Q: What does rSCAN give for VTa2NbO8 [Cmmm] (-3% biaxial strain in the (010) plane, other dimensions held)?
A: The magnetic moment per atom is 0.3 μB/atom.

Task: estimate the PBE result for NbTiSr2O6 [P4/mmm, #123] (ε_[100] = +0.5%, uniaxial).
Answer: cell length c 7.998 angstrom, density ρ 5.307 g/cc, mean nearest-neighbour distance 2.149 angstrom, shortest Sr–neighbor distance in the first coordination shell 2.743 angstrom, maximum first-shell Sr–neighbour separation r_max 2.926 angstrom and average strain perpendicular to the loading direction -0.108 %

Task: estimate the PBE result for NiFeSi2 [P21, #4] (under biaxial strain of -3% in the (001) plane).
Answer: a-axis lattice constant 4.320 angstrom, lattice parameter b 4.341 angstrom, cell length c 4.585 angstrom, density ρ 6.594 g/cc, mean nearest-neighbour distance 2.276 angstrom and shortest Fe–neighbor distance in the first coordination shell 2.255 angstrom

Task: estimate the r2SCAN result for AlInFe4B4 [Cmmm, #65] (remark: not the ground state).
Answer: magnetic moment per atom 0.6 μB/atom

Task: estimate the PBEsol result for ZrLi2N2 [P-3m1, #164] (ε_[11-20] = +3%, uniaxial).
Answer: strain energy Es 8.660 meV/atom and uniaxial tensile stress (negative in compression) 9.369 GPa

Q: What does HSE06@PBE give for cubic BaZrO3 [Pm-3m] (+0.8% biaxial strain in the (110) plane)?
A: The calculated lowest direct band-gap energy E_dir is 5.155 eV.
As measured, unstrained BaZrO3 (cubic perovskite, Pm-3m) has a smallest direct gap of 5.3 eV (Gamma-Gamma).

Q: What does HSE06@PBE give for Cd8SSe7 [Pm, #6] (applied [100]–[001] shear of +6.75%)?
A: The calculated band gap is 1.4 eV.

Task: estimate the PET-MAD-S 1.6 (machine-learned potential) result for Au2CuSn3 [P63/mcm] (+1% biaxial strain in the (0001) plane).
Answer: volume 22 Å³/atom

Q: What does EAM (force field) give for AuNi2Ti [Fm-3m, #225] (remark: doubtful: the cell is unstable against strain in DFT)?
A: The bulk modulus B is 135 GPa.

Q: What does PBE give for ScBN2 [P4/mmm, #123]?
A: The c13 is 132.4 GPa, the c33 is 334.4 GPa and the c44 is 108.5 GPa.

Task: estimate the PBE result for Ge13Si3 [Cm] (-1.5% uniaxial strain along [010]) (remark: doubtful: the gap is so narrow that the bands may be crossed or inverted).
Answer: calculated band gap 0.1 eV

Task: estimate the r2SCAN+rVV10 result for Sn3Pb3STe5 [Pmmm, #47].
Answer: formation enthalpy -0.4 eV/atom

Task: estimate the SevenNet-0 (machine-learned potential) result for NbTaLi2O6 [R-3, #148] (ε_[1-100] = +2%, uniaxial).
Answer: strain energy Es 2.414 meV/atom and uniaxial tensile stress (negative in compression) 3.531 GPa

Q: What does MACE-MPA-0 (machine-learned potential) give for Al2CuCo [P4/mmm, #123] (remark: without LO-TO splitting)?
A: The maximum zone-center phonon frequency (no LO-TO splitting) is 346 cm-1.

Task: estimate the PBE+D3(BJ) result for SnCdO2 [Imma, #74].
Answer: a-axis lattice constant 5.553 angstrom, lattice parameter b 5.832 angstrom, cell length c 8.421 angstrom, density ρ 6.409 g/cc and mean nearest-neighbour distance 2.213 angstrom

Q: What does EAM (force field) give for PdNi2 [P-3m1]?
A: The volume is 12 Å³/atom.

Q: What does rigid-ion Morse (force field) give for TiGeSiO6 [P2, #3] ((001) plane strained biaxially by -3%, remaining dimensions unchanged)?
A: The strain energy Es is 24.53 meV/atom and the mean in-plane stress σ∥ (positive = tensile) is -8.260 GPa.

Task: estimate the PBE result for ZnMg3O4 [Pm-3m, #221] (ε_[111] = -1.5%, uniaxial).
Answer: volume 10 Å³/atom

Task: estimate the MACE-MPA-0 (machine-learned potential) result for CrZrMoN3 [P3m1, #156] (remark: not the ground state).
Answer: volume 10 Å³/atom

Task: estimate the HSE06@PBE result for AlInSb2 [R3m, #160].
Answer: calculated band gap 1.1 eV

Q: What does HSE06@PBE give for WMoO6 [P4/n] (-0.75% uniaxial strain along [100])?
A: The calculated lowest direct band-gap energy E_dir is 2.261 eV.

Task: estimate the PBE result for Ni2CoB3 [Amm2, #38] (under biaxial strain of +3% in the (001) plane).
Answer: maximum first-shell Co–neighbour separation r_max 2.222 angstrom and strain component in the direction normal to (001) -2.116 %

Task: estimate the PBE result for SbFeNi2O6 [R3].
Answer: a-axis lattice constant 5.115 angstrom, cell length c 13.83 angstrom, density ρ 6.214 g/cc and mean nearest-neighbour distance 1.967 angstrom

Task: estimate the PBEsol result for Pd3Cu3Sn2 [R3m].
Answer: formation enthalpy -0.3 eV/atom